Computed values

Q: What does r2SCAN+rVV10 give for Fd-3m ZrW2(110) on F-43m ZnS(110) (remark: this method failed a lab check: work of separation)?
A: The work of separation (WoS) is 2.74 J/m².

Task: estimate the r2SCAN result for GaIr6Ta (Fm-3m).
Answer: mean atomic volume 15 Å^3/atom

Task: estimate the r2SCAN+rVV10 with HSE06 band edges result for Fm-3m BaF2(111) on R-3m KLaO2(10-14), fit 2.
Answer: barrier height for holes going from the film to the substrate -3.88 eV and barrier height for electrons going from the substrate to the film -0.179 eV

Q: What does r2SCAN give for B4MoNi2Ta3 (Pmm2)?
A: The net spin moment is 0.0 μB per atom.

Q: What does r2SCAN+rVV10 with HSE06 band edges give for rock-salt LiF(100)/tetragonal InGaP2(001) [zincblende (100)]?
A: The barrier height for holes going from the film to the substrate is -5.38 eV and the barrier height for electrons going from the substrate to the film is 4.69 eV.

Q: What does r2SCAN+rVV10 give for Pm-3m SrMnO3(100) on Fm-3m MnS(100)?
A: The work of separation (WoS) is 2.22 J/m², the shortest film–substrate distance is 2.18 Å and the interface dipole Δ is 1.13 eV.

Q: What does r2SCAN+rVV10 give for a hexagonal PtSb(10-10)/rock-salt NaH(100) junction?
A: The shortest film–substrate distance is 3.13 Å and the interface dipole Δ is 0.584 eV.

Task: estimate the r2SCAN+rVV10 result for a zinc-blende ZnTe(110)/orthorhombic Ta3N5(001) junction.
Answer: work of separation (WoS) 0.598 J/m², shortest film–substrate distance 1.97 Å and interface dipole Δ 0.230 eV